First-principles data

## reactant complex of the gas-phase ligand exchange CoCp(CO)2 + AlH3 → CoH(CO)2 + AlH2Cp, singlet spin state
ωB97X-D3(BJ) results
d(Al–C) for the bond formed by the reaction: 3.00 angstrom
MBO of the Al–C bond that forms in the reaction: 0.09

## insertion channel of the gas-phase SiCl₂ + HfF₄ reaction leading to Hf(SiCl₂F)F₃
ωB97X-D3(BJ) results
R_Hf–F (reacting bond in reactant 1): 1.90 angstrom
Mayer bond index for the Hf-F bond that reacts in the first reactant: 0.98
first reactant's Hirshfeld charge on hafnium: 1.07 e

## gas-phase dissociative ionization e⁻ + GeCl2(OEt) → GeCl2 + OEt⁺ (rearranged) + 2 e⁻
B2GP-PLYP-D3(BJ)//ωB97X-D3(BJ) results
remark: not checked against measurements
thermochemical threshold at 0 K: 8.05 eV

## the gas-phase dissociative ionization e⁻ + Co(CO)2(NO)(OH2) → Co(CO)(NO)(OH2)⁺ + CO + 2 e⁻
B2GP-PLYP-D3(BJ)//ωB97X-D3(BJ) results
remark: not checked against measurements; an electronic state is unsure
thermochemical threshold at 0 K: 8.61 eV

## BaTiO₃ perovskite, (110) film clamped to the lattice of SrRuO3, space group Amm2, pseudocubic axes a ≤ b
PBEsol results
remark: not checked against measurements; the cell is polar, so this may be a frozen ferroelectric's response
ionic polarization calculated from formal charges: 20.4 μC/cm²

## bare W(110), ordered monolayer of the alkyne C8H6 (R-C≡CH → RCC* + ½ H2, R = phenyl)
rev-vdW-DF2 results
remark: not checked against measurements; a small difference, which magnifies errors
differential reaction energy per molecule from 3.54 to 4.04 molecules/nm² (negative = favorable): -3.6 eV
differential reaction energy per molecule from 4.04 to 4.72 molecules/nm² (negative = favorable): -3.5 eV

## titanium disilicide (TiSi₂) (space group #70), Clᵢ migration, between jumps Cl replaces a lattice Si and forces it out, taken at the rate-limiting saddle for 3D migration, where Cl adjoins 4 Si and 4 Ti and host Si lies off the regular sites
r2SCAN results
remark: rough, from a coarse k-mesh
V_rel: 24.3 Å3

## wurtzite cadmium sulfide (space group #186), interstitial Co (Coᵢ)
DD-RSH-CAM results
remark: a lower state may be missing; a further charge may be stable; this method missed its lab check
highest stable defect charge state: 2 e
lowest charge state that is stable: 0.00 e

## dissociative electron capture by gaseous CF₃SH to give CF₂SH⁻ and atomic fluorine, parent molecule: trifluoromethanethiol
ωB97M-V//ωB97X-D3(BJ) results
remark: not checked against measurements
thermochemical threshold at 0 K: 3.69 eV

## low-density non-crystalline InGaZnO₄ (mass density 5.24 g/cm³), Zn atom (bonded to 4 O; 3.96 Å from the defect) at an O vacancy holding two H (charge 0; as two H on metals; the missing O was bonded to 2 Ga and 1 Zn; nearest metals Ga at 1.7 Å, Ga at 1.9 Å, Zn at 3.4 Å, In at 3.9 Å and Ga at 4.1 Å)
r2SCAN results
remark: such values missed their lab check; a learned potential made the glass
⁶⁷Zn NQCC (C_Q): 26.4 MHz
EFG tensor asymmetry: 0.71

## rutile TiO2 with 1 Sc for Ti and 1 V for Ti in 8 formula units, lowest arrangement found, stress-free, space group P1, the ideal rutile cell's axes a ≤ b, single domain at 0 K and fixed strain
PBEsol results
remark: the same calculation in r2SCAN+rVV10 missed its lab check; the cell is polar, so this may be a frozen ferroelectric's response; undoped rutile TiO2 comes out much too soft
minimum principal static relative permittivity: 52.2
middle eigenvalue of the static dielectric tensor: 65.7
largest principal zero-frequency dielectric constant: 81.2

## 2H-aluminum nitride, Pt substituting for Al (Pt_Al), q = -3, with off-site relaxation of the platinum atom
r2SCAN + T-matrix results
remark: not checked against measurements; the defect's scattering is probably a little low; a weak resonance can come from the cell's size
phonon-scattering resonance frequency f_res: 1.9 THz

## isolated system of one neutral neon atom and one neutral hafnium atom, screened-to-unscreened ratio of the internuclear potential, for the lowest state found
scalar-relativistic r2SCAN results
remark: not checked against measurements; lacks spin-orbit coupling, which matters here
φ(r = 0.8 Å): 0.0147
φ(r = 0.9 Å): 0.0102
φ(r = 1 Å): 0.00726
φ(r = 1.1 Å): 0.00517
φ(r = 1.2 Å): 0.00364
φ(r = 1.3 Å): 0.00254

## amorphous In-Ga-Zn oxide (In:Ga:Zn = 2:1:1), O atom (bonded to 2 In, 1 Ga and 1 Zn; 3.85 Å from the defect) at interstitial H (charge -1; as H on metal; nearest metals In at 1.8 Å, Ga at 2.4 Å, In at 2.6 Å, In at 3.2 Å and Zn at 3.4 Å)
r2SCAN results
remark: such values missed their lab check; a learned potential made the glass; usually not the lowest form at this charge; includes a lasting rearrangement of the glass
¹⁷O quadrupole coupling C_Q (eQV_zz/h): 1.93 MHz
EFG tensor asymmetry: 0.68

## otherwise H-terminated Si(110), band of the bend of SiH bonded to Ge and two Si (2 modes per cell) at the reacting site after the step GeH3* → GeH* + H2(g) (at two bonded surface atoms (Ge-GeH3 and Ge-H)), 1.3 nm² supercell
PBEsol results
remark: not checked against measurements; the product may have lower forms; rough, from few k-points
IR band intensity per simulation cell (sum over both field directions parallel to the surface): 520 km/mol

## the Al vacancy on fcc Al(110), ideal cut
r2SCAN results
remark: this method missed its lab check on pure metals' adatoms; this ideal face wouldn't be stable in equilibrium
energy barrier to migration parallel to [-110]: 0.54 eV
migration energy barrier transverse to [-110]: 0.54 eV

## bare RuAl (110) substrate, Cl atom (bonded to Al and 2 Ru of the surface) of reacted MoCl5 (split into Cl4Mo (on Al and Ru) and Cl (on Al and Ru)), coverage = 1.00/nm2
r2SCAN ΔSCF on r2SCAN+rVV10 geometries results
remark: its lab check passed, but had no case like this; other products may be lower
Cl 2p3/2 XPS peak position on a Fermi-referenced binding-energy scale calibrated with one measured line: 198.96 eV

## dissociative ionization of gas-phase SiClBrI by electron impact to give SiBrI⁺ + Cl + 2e⁻
B2GP-PLYP-D3(BJ)//ωB97X-D3(BJ) results
remark: not checked against measurements
thermochemical threshold at 0 K: 11.75 eV

## unmodified copper (100), ordered monolayer of the thiol C12H10S (R-SH → RS* + ½ H2, R = biphenyl-4-yl), molecular coverage 5.26 nm⁻², 2 per periodic cell
rev-vdW-DF2 results
remark: not checked against measurements; without the metal adatoms that real thiolates bind
reaction energy per molecule relative to the uncoated surface and gas-phase molecules (negative = favorable): -1.95 eV
ΔE_rxn per unit area (vs uncoated surface + gas, negative if exothermic): -10.3 eV/nm²

## amorphous In-Ga-Zn oxide (In:Ga:Zn = 1:3:6), O atom (bonded to 4 Zn; 2.81 Å from the defect) at an O vacancy holding one H (charge -1; as H on metal; the missing O was bonded to 2 Ga and 2 Zn; nearest metals Ga at 1.8 Å, Ga at 2.2 Å, Zn at 2.4 Å, Zn at 2.6 Å and Zn at 2.9 Å)
HSE06 on r2SCAN geometries results
remark: such values missed their lab check; a learned potential made the glass; metals trap two of the electrons, and in HSE06 such forms are almost never as stable as charge +1
¹⁷O quadrupole coupling C_Q (eQV_zz/h): 2.93 MHz

## Al-terminated CsCl-type NiAl(100) with one adsorbed Si atom per cell, 131 Å² surface cell
LAK + Boltzmann transport results
remark: the same calculation in r2SCAN missed its lab check on pure metals
non-specularity 1 − p of electron scattering (0 if specular): 0.232
resistivity size-effect coefficient per surface, Δρ × t, thick-film limit: 2.62 μΩ cm nm
diffuse electron scattering cross section per defect: 27.6 Å²
added resistivity × thickness versus the clean surface, scaled to one defect per nm²: 3.12 μΩ cm nm

## Re_Mo+V_Se defect complex in free-standing 2H-MoSe₂ single layer
HSE06 results
charge state with the lowest formation energy at midgap EF: 0.00 e
most positive thermodynamically stable charge: 1 e
stable charge state, min.: -1 e

## anatase-phase TiO₂ with 1 Ti replaced by Al and 1 O replaced by Cl in a cell of 16 formula units, minimum-energy configuration among those examined, symmetry P1, at zero applied stress
r2SCAN+rVV10 results
remark: not checked against measurements
CN_eff(Al): 5.1
maximum Al displacement from the ideal position: 0.19 angstrom
maximum O displacement from the ideal position: 0.34 angstrom
maximum Cl displacement from the ideal position: 0.69 angstrom

## 4H-silicon carbide, interstitial Ge (Geᵢ), in the most stable geometry along its diffusion pathway
r2SCAN results
remark: a rival form or path lies close; not checked against measurements
algebraically smallest eigenvalue of Pij, the elastic dipole tensor, in the 0 charge state (positive if the crystal expands): 17.6 eV
intermediate eigenvalue of the elastic dipole tensor in charge state 0 (positive for lattice expansion): 33.2 eV
elastic dipole tensor, max. principal value (q = 0, > 0 for expansion): 57.6 eV